First-principles data

When As-doped 3C-SiC (F-43m) with 3.7% of the Si sites substituted (1.8×10²¹ cm⁻³) (periodic dopants in charge state q = 0, undoped lattice parameters from r2SCAN) is calculated with r²SCAN (remark: not checked against measurements), the change from spin-orbit coupling in the Fermi level's depth in the band (undoped host with as many electrons in rigid bands) is 0.000 eV.
When the (As_Si–Sn_Si) defect complex in diamond cubic silicon (charge +1, atom: Si with 3 Si at 2.35 to 2.36 Å and 1 As at 2.40 Å, 2.4 Å from the defect) is calculated with HSE06 ΔSCF on r²SCAN geometries (remark: such values missed their lab check; one k-point can split like atoms by about 0.3 eV; the frozen core may make Si's shifts 10 to 20% too large), the core-level Si 2p binding-energy shift (relative to the perfect crystal) is 0.80 eV.
We ran one-shot HSE06 on r²SCAN+rVV10 orbitals and geometries on a (100) slab in vacuum with 6 cation layers cleaved from bulk rock-salt ZnO (space group Fm-3m) (no adsorbates) (remark: this method missed its lab check; the k-mesh can miss a band edge) and found that its ionisation energy (from the bulk band edge, mean of both faces) is 6.31 eV.
We ran HSE06 on an Au_i center in monoclinic hafnium oxide (minimum-energy configuration at every charge state) (remark: a doubtful state; not checked against measurements) and found that its change in formation energy at a hydrostatic volume change of -1.5% (charge -1, Fermi level at the valence band top) is 254 meV, its change in formation energy at a hydrostatic volume change of +1.5% (charge -1, Fermi level at the valence band top) is -224 meV, its change in formation energy at -2% biaxial strain in the (001) plane (charge -1, Fermi level at the valence band top) is 488 meV, its change in formation energy at +2% biaxial strain in the (001) plane (charge -1, Fermi level at the valence band top) is -383 meV, its change in formation energy at -1% strain under uniaxial stress along [100] (charge -1, Fermi level at the valence band top) is 75 meV and its change in formation energy at +1% strain under uniaxial stress along [100] (charge -1, Fermi level at the valence band top) is -70 meV.
When [Ge(C6H4O2)(OH)3]- (solvent: water) (trigonal bipyramidal, singlet, ligand bound by 2 phenolic O; ligand, in any protonation state: catecholate) is calculated with B3LYP-D4/C-PCM with no outer waters, the shortest bond length from Ge to the ligand's phenolic O is 1.870 Å, the longest bond length from Ge to the ligand's phenolic O is 1.947 Å, the shortest bond length from Ge to hydroxide is 1.811 Å and the longest bond length from Ge to hydroxide is 1.851 Å.
When the gas-phase reaction Si(CH3)3(OCH3) + cyclo[OSiH2OSiH2OSiH2] → Si(CH3)3(OSiH2OSiH2OSiH2OCH3) (second reactant: a molecular model of a siloxane ring of three Si; surface modeled: silica) is calculated with ωB97M-V//ωB97X-D3(BJ) (remark: not checked against measurements), the activation enthalpy at 298 K (from separated reactants, singlet path) is 90.6 kJ/mol.
When Na adsorbed on free-standing single-layer 2H-MoTe2 is calculated with HSE06 (remark: such sites, shapes and spins missed their lab check), the Bader charge of the Na atom (charge 0) is 0.87 e, the distance from the Na atom to its nearest neighbour, Te (charge -1) is 3.00 Å, the height of the Na atom above the sheet's outer atomic plane (charge -1) is 2.14 Å and the Bader charge of the Na atom (charge -1) is 0.86 e.
We ran HSE06 on O vacancy near the amorphous Hf0.5Zr0.5O2/amorphous SiO2 interface (5.6 Å from interface 1 in a-Hf0.5Zr0.5O2, coordinated by 3 Zr) (remark: one site in one model) and found that its net spin moment (charge state 0) is 0.00 μB and its shortest distance across the vacancy, Zr-Zr (charge state 0) is 2.91 Å.
We ran r²SCAN+rVV10 on tetragonal HfO2:Mg,Ta (P42/nmc, 6.25% Mg and 12.5% Ta relative to all cations) (σ = 0, single SQS configuration, Hf26Ta4Mg2O64) (remark: not checked against measurements; the tetragonal cell is distorted, and is tetragonal only on average) and found that its shortest edge of the pseudocubic cell is 5.026 Å, its middle edge of the pseudocubic cell is 5.044 Å and its longest edge of the pseudocubic cell is 5.170 Å.
When the gas-phase reaction Ti(MeCp)(OiPr)3 → Ti(MeCp)H(OiPr)2 + Me2CO is calculated with ωB97M(2)//PBE0-D3(BJ) (remark: not checked against measurements), the reaction enthalpy at 298 K is 184.7 kJ/mol.
We ran ωB97X-D3(BJ) on gaseous IF6⁻ (singlet, anion of: iodine hexafluoride) and found that its Hirshfeld charge on the I atom is 0.89 e, its least positive Hirshfeld charge on one F atom is -0.39 e and its most positive Hirshfeld charge on one F atom is -0.24 e.
When an isolated neutral Sr–Pb atom pair (lowest electronic state found, relative to the separated-atom limit) is calculated with scalar-relativistic MP2 (remark: not checked against measurements; lacks spin-orbit coupling, which matters here), the interaction energy (1.1 Å apart) is 187.7 eV, the interaction energy (1.2 Å apart) is 126.5 eV, the interaction energy (1.3 Å apart) is 86.73 eV, the interaction energy (1.4 Å apart) is 60.17 eV, the interaction energy (1.5 Å apart) is 42.06 eV and the interaction energy (1.6 Å apart) is 29.53 eV.
When W at the coincidence interface of Rh(111) with Si-terminated 3C-SiC(111) (one solute atom per 0.75 nm², matched at 4:3 surface cells, rotated by 30°, SiC strained by 0.7% and 0.7%) is calculated with PBEsol (remark: not checked against measurements; an idealized interface, with no sites tried inside the SiC), the segregation energy from a substitutional site in bulk Rh (negative if bound) (most stable site) is -0.08 eV.
When the gas-phase reaction Rh2Cl2(PF3)4 → 2 RhCl(PF3)2 is calculated with r²SCAN-D4//PBE0-D3(BJ) (remark: not checked against measurements), the dissociation enthalpy at 298 K is 219.0 kJ/mol.
When loss of one Cl atom from adsorbed Si2Cl6 to the surface, forming SiCl2SiCl3* and Cl*, on Si-terminated NiSi2(111) is calculated with harmonic transition-state theory on RPBE//rev-vdW-DF2 (remark: the reactant is unbound in this method, so this means little), the log10 of the forward rate constant in s⁻¹ (200 °C) is 0.7, the log10 of the forward rate constant in s⁻¹ (300 °C) is 2.8 and the log10 of the forward rate constant in s⁻¹ (400 °C) is 4.2.
We ran r²SCAN+rVV10 on a full inhibitor layer of 1,2,4-triazole (bound by triazole + OH* → C2H2N3* + H2O) on methylated amorphous SiO2 (a model of SiOCH), with 2.8 Si-CH3 and 1.4 OH per nm² (1.45 nm² cell, 0.7 molecules per nm²) (remark: another form might fill its gaps; one patch of a glass that a learned potential made; the slab may have a lower form; this layer may not form) and found that its highest occupied level of the slab (relative to vacuum) is -7.13 eV and its lowest unoccupied level of the slab (relative to vacuum) is -1.61 eV.
When near-interfacial V_O with a neighboring 2 O → 2 N substitution in the a-SiO2/a-InGaZnO4 stack (model 2) (d_int = 1.3 Å (in a-InGaZnO4, from interface #2)) is calculated with HSE06 (remark: one site in one model; this method missed its lab check), the isotropic N-14 hyperfine coupling of the atom with the most spin (charge state +1) is 33.3 MHz.
When the band of the symmetric N-H stretch of weakly hydrogen-bonded NH2 bonded to Al (4 modes per cell) at the reacting site after the step N-H* + MoO2Cl2 → N-MoO2Cl* + HCl on AlN(10-10) slab with a single H adsorbed on every top-layer N and a single NH2 on every top-layer Al (cell area 0.9 nm²) is calculated with r²SCAN+rVV10 (remark: the product may have lower forms), the harmonic wavenumber (intensity-weighted mean) is 3439 cm-1 and the harmonic wavenumber with D in place of H is 2492 cm-1.
When the reaction SiHCl* → SiCl* + H* on Si-terminated MnP-type RhSi(011) (axes b < a < c) is calculated with r²SCAN+rVV10//rev-vdW-DF2 (remark: not checked against measurements), the reaction energy (each species adsorbed separately) is 0.09 eV.
When Si in place of one Ti atom 1.1 Å below the Si/Ti-terminated Ti5Si3(0001) surface is calculated with r²SCAN+rVV10 on rescaled rev-vdW-DF2 geometries (remark: the same calculation in rev-vdW-DF2 missed its lab check on pure metals; the slab may have a lower magnetic state), the substitution energy (Si taken from solid Si, Ti returned to solid Ti) is 1.95 eV and the segregation energy (from the like site 3.8 Å deep, negative if this site is favored) is 0.13 eV.
When an adlayer of chd on Ru(0001) (1.59 nm² cell, chd: 1,3-cyclohexadiene) is calculated with optB88-vdW//rev-vdW-DF2 (remark: not checked against measurements), the mean adsorption energy per adsorbate (negative if bound) (0.6 per nm²) is -2.33 eV, the mean adsorption energy per adsorbate (negative if bound) (1.3 per nm²) is -2.21 eV, the mean adsorption energy per adsorbate (negative if bound) (1.9 per nm²) is -2.13 eV, the mean adsorption energy per adsorbate (negative if bound) (2.5 per nm²) is -2.09 eV and the mean adsorption energy per adsorbate (negative if bound) (4.4 per nm²) is -0.97 eV.
We ran LAK on r²SCAN geometries on an O atom (bonded to 1 Ga and 2 Zn; 1.80 Å from the defect) at interstitial H (charge -1; as a hydroxyl; nearest metals Zn at 2.1 Å, Ga at 2.4 Å, In at 2.5 Å, Zn at 2.6 Å and Zn at 2.7 Å) in a-InGaZnO4 (remark: such values missed their lab check; a learned potential made the glass; metals trap two of the electrons, and in HSE06 such forms are almost never as stable as charge +1; includes a lasting rearrangement of the glass) and found that its quadrupole coupling C_Q of ¹⁷O is 4.75 MHz.
When a short-circuited W(110)/ZrO2(001)/W(110) capacitor with a polar Pca2_1 film (abrupt single-domain model, 6 cation planes across the film, bcc W lattice-matched to the film by strain, cubic fluorite as the polarization reference) is calculated with LDA on r²SCAN+rVV10 geometries (remark: the same calculation in r2SCAN+rVV10 missed its lab check; the film is so thin that its interfaces distort its middle; includes any change in the interface's bonding), the change in the electron barrier on polarization switching (pointing away from the electrode minus toward it) is -0.13 eV.
We ran rev-vdW-DF2 on the decomposition of chemisorbed or physisorbed AlH2 to surface-bound AlH and H on Al/Ir-terminated IrAl(110) (remark: this method puts whole depositions too far uphill; a bond is so stretched that an adsorbate may be little more than its pieces) and found that its reaction energy (each species adsorbed separately) is -0.08 eV.
We ran rev-vdW-DF2 on solid Sn(dmae)2 (molecular crystal, space group Aea2, 2 formula units per primitive cell) and found that its density is 1.646 g/cm³, its shortest lattice constant is 9.988 Å, its middle lattice constant is 10.136 Å, its longest lattice constant is 11.755 Å and its lowest optical phonon wavenumber at Γ is 7 cm-1.
When the reaction Zr(NMe2)4 → C8H23N4Zr* + H* (by C-H scission, on the surface's metal atoms; Zr(NMe2)4 = tetrakis(dimethylamido)zirconium) at a full inhibitor layer of acetic acid (bound by AcOH → C2H3O2* + ½ H2; 5.6 per nm²) on pristine (100) surface of TiN (1.78 nm² supercell) is calculated with r²SCAN+rVV10 (remark: not checked against measurements; from a constrained structure, not a true saddle), the transition-state energy (relative to the separated reactants) is 2.51 eV and the shift of the transition-state energy by the inhibitor (inhibited less uninhibited surface, each at its best site) is 4.80 eV.
We ran G0W0 from r²SCAN + r²SCAN relaxation energies on a Ta_Al center in CuAu-I GaAlAs2 (ordered alloy) (remark: spin-orbit coupling matters here, and is left out; less sure for a partly filled d or f shell; not converged with the cell's size; not checked against measurements) and found that its transition level above valence band (+2/+1) is 0.49 eV.
We ran PBEsol on monoclinic (P21/c) ZrO2 with Bi on 6.25% of the cation sites and compensating vacancies on 1.56% of the O sites (stress-free, one quasi-random Zr30Bi2O63 cell) and found that its mean static permittivity (at fixed strain) is 21.6, its lowest principal static permittivity (at fixed strain) is 17.9, its middle principal static permittivity (at fixed strain) is 22.7 and its highest principal static permittivity (at fixed strain) is 24.1.
We ran DD-PBE0 on HSE06 geometries on the (Cl_C–O_i) defect complex in 4H-silicon carbide (4H polytype, charge 0, spin 1/2, on the quasi-cubic site of C, about Cs symmetry, nucleus: Si with 3 C at 1.85 Å, 1 Cl at 2.21 Å and 2 Si at 2.59 Å, with the most spin) (remark: the isotropic part lacks core polarization) and found that its isotropic ²⁹Si hyperfine coupling a is -166 MHz and its axial ²⁹Si hyperfine coupling b (A∥ = a + 2b) is -44.3 MHz.
When Cu(cyclo[CCH2CH2CHCHCH2CH2CH]) adsorbed on Al-terminated θ-CuAl2(001) is calculated with optB88-vdW//rev-vdW-DF2 (remark: the same calculation in rev-vdW-DF2 missed its lab check; the surface itself rearranges), the formation energy (against Cu(s), CH4(g) and H2(g)) is 7.45 eV.
We ran dielectric-dependent range-separated hybrid r²SCAN on Au on S's site in free-standing monolayer 1T-SnS2 (remark: depends on the cell's size; such values missed their lab check) and found that its transition level above valence band (0/-1) is 3.13 eV, its transition level below conduction band (0/-1) is 0.45 eV and its transition level relative to the vacuum level (0/-1) is -4.89 eV.
When a Si dangling bond (backed by three C) near the interface of SiO2 on 4H-SiC(11-20) (0.8 Å into the 4H-SiC from interface 1, total charge 0, reaction: Si• + H2 → Si-H + H) is calculated with HISS (remark: one path at one site in one model; the same calculation in HSE06 missed its lab check), the energy of the initial state relative to the neutral dangling bond alone and H2 in the gas is 0.08 eV, the energy of the transition state relative to the neutral dangling bond alone and H2 in the gas is 0.76 eV, the energy of the final state relative to the neutral dangling bond alone and H2 in the gas is 0.63 eV and the reaction energy from separated reactants to separated products is 0.57 eV.